{"formula": "Ba2CuPdSn4", "sg": "Amm2, #38", "xc": "r2SCAN", "Re ε_r at 633 nm wavelength": 0.16, "ε″(633 nm)": 13}
{"formula": "MgO5Zn4", "sg": "P3m1, #156", "xc": "r2SCAN shifted to the HSE06 gap", "long-wavelength index of refraction": 1.87, "optical permittivity ε_opt": 3.51, "refractive index at a wavelength of 589 nm": 1.95, "zero-frequency electronic birefringence Δn(0)": 0.002, "Δn(589 nm)": 0.005, "E_onset (direct absorption, α = 1/μm) [eV]": 2.74}
{"formula": "Se4TeZn5", "sg": "I-4m2, #119", "xc": "r2SCAN", "energy separation between the two highest valence bands [eV]": 0.00}
{"formula": "Zr4TiAg", "sg": "P4/mmm", "xc": "r2SCAN", "formation energy [eV/atom]": 0.00}
{"formula": "BaPdSn", "sg": "P2_1/c, #14", "xc": "r2SCAN", "worst-axis ρ_0λ [×10⁻¹⁶ Ω m²]": 78.1}
{"formula": "In2LiNaTe4", "sg": "I-4, #82", "xc": "r2SCAN+rVV10", "V_zz at the Na nucleus [×10²¹ V/m²]": 0.37, "(V_xx − V_yy)/V_zz at the Na site": 0.00, "Na quadrupolar coupling magnitude [MHz]": 0.940, "highest pure quadrupole resonance frequency of sodium [MHz]": 0.470, "V_zz at the Li nucleus [×10²¹ V/m²]": 0.069, "(V_xx − V_yy)/V_zz at the Li site": 0.00}
{"formula": "CrCu2S8Ti3", "sg": "R-3m, #166", "xc": "r2SCAN", "n(Cu 3d) per atom summed over filled states": 9.6, "band center ε_3d − E_F of occupied Cu states [eV]": -2.63, "n(Cr 3d) per atom summed over filled states": 4.7, "band center ε_3d − E_F of occupied Cr states [eV]": -3.01, "n(Ti 3d) per atom summed over filled states": 2.6, "band center ε_3d − E_F of occupied Ti states [eV]": -3.52}
{"formula": "AlBi2Ti4", "sg": "I4/mcm, #140", "xc": "r2SCAN", "magnetization [T]": 0.31, "spin polarization of the density of states at the Fermi level [%]": -18}